Computed values

rev-vdW-DF2 gives BaMg2Ge2 (I4/mmm) (remark: doubtful: it includes the strain energy of another functional's geometry) a ΔHf of -0.49 eV/atom.
PBEsol predicts that Nb2Mo4IrGa (Pm) has a ΔHf of -0.21 eV/atom.
MACE-MPA-0 (machine-learned potential) predicts that YbNi2Si2 (I4/mmm) has a ΔHf of -0.72 eV/atom.
r²SCAN predicts that Pb3Si5 (I-42m) has a ΔHf of 0.33 eV/atom.
HSE06 predicts that BaCu2Se2 (I4/mmm) has a ΔHf of -1.08 eV/atom.
optB86b-vdW gives LaMnFeSi2 (I-4m2) (remark: doubtful: it includes the strain energy of another functional's geometry) a ΔHf of -0.50 eV/atom.
optB86b-vdW predicts that Ti6PdSb2 (P-62m) has a ΔHf of -0.43 eV/atom.
rSCAN gives BaZn2P2 (I4/mmm) (remark: doubtful: it includes the strain energy of another functional's geometry) a ΔHf of -0.80 eV/atom.
vdW-DF-cx gives Ca3YLu2Co6 (Cmmm) (remark: doubtful: it includes the strain energy of another functional's geometry) a ΔHf of 0.17 eV/atom.
HSE06 predicts that Ni3PtN (Pm-3m) has a ΔHf of -0.01 eV/atom.
RPA@r2SCAN gives Ti2MoCu (P4/mmm) a ΔHf of -0.08 eV/atom.
HSE06 gives WMoPt2 (Pmm2) (remark: doubtful: it includes the strain energy of another functional's geometry) a ΔHf of -0.33 eV/atom.
HSE06 gives Ti2SiSn (I-4m2) a ΔHf of -0.37 eV/atom.
PBEsol gives Ag2CdGeTe4 (I-42m) a ΔHf of -0.11 eV/atom.
vdW-DF2 gives Cu2SnBr6 (R-3) a ΔHf of -0.75 eV/atom.
PBEsol predicts that Hf4O2AsTe (P-6m2) has a ΔHf of -1.41 eV/atom.
OFR2 predicts that Ti2CoN (Cmcm) (remark: doubtful: it includes the strain energy of another functional's geometry) has a ΔHf of -1.09 eV/atom.
PBEsol gives CaSr2Sb2 (P-3m1) a ΔHf of -1.00 eV/atom.
vdW-DF predicts that BaSrPdGa (R3m) (remark: doubtful: it relaxed to a cell whose proportions differ from the given one's by over 8%) has a ΔHf of -0.58 eV/atom.
MACE-MPA-0 (machine-learned potential) predicts that Ba2Ni3S5 (Cmmm) has a ΔHf of -0.88 eV/atom.
BEEF-vdW gives TiNbNi8Ga2 (P-1) a ΔHf of -0.32 eV/atom.
r²SCAN gives MgHgPb2As3P (P1) a ΔHf of -0.08 eV/atom.
LDA gives Ir4Sn3Pb5 (P-43m) a ΔHf of 0.09 eV/atom.
BEEF-vdW predicts that Al6N2P3As (P3m1) has a ΔHf of -0.56 eV/atom.
As measured, TiS (P63/mmc) has a formation enthalpy of -269 kJ/mol, or -1.39 eV/atom (hexagonal, 298 K). PBEsol gives NiAs-type TiS a ΔHf of -1.61 eV/atom.
PBEsol gives K2Ag2ZrS4 (C222) a ΔHf of -1.03 eV/atom.
PET-MAD-S 1.6 (machine-learned potential) gives LuTaN2 (P63/mmc) a ΔHf of -1.78 eV/atom.
PBEsol predicts that NaO2F2 (C2/m) has a ΔHf of -1.09 eV/atom.
LDA gives InAlWO6 (P-31c) (remark: doubtful: it includes the strain energy of another functional's geometry) a ΔHf of -2.62 eV/atom.
r²SCAN predicts that TaTiMo2Si4 (Pm) has a ΔHf of -0.44 eV/atom.
MACE-MPA-0 (machine-learned potential) predicts that In2GeI4 (C2/m) has a ΔHf of -0.55 eV/atom.
PBEsol predicts that HfTi3CN2 (Imm2) has a ΔHf of -1.38 eV/atom.